{"compound": "Ga4PBiSb2", "space_group": "No. 111", "method": "PET-OMat-S (machine-learned potential)", "volume [Å³/atom]": 28.4}
{"compound": "Pd5Ag2", "space_group": "No. 15", "method": "DFT-r2SCAN", "volume [Å³/atom]": 15.6}
{"compound": "NaAgTe2O7", "space_group": "No. 74", "method": "DFT-PBEsol", "volume [Å³/atom]": 12.8}
{"compound": "GaAlBAs3", "space_group": "No. 6", "method": "DFT-r2SCAN", "volume [Å³/atom]": 19.5}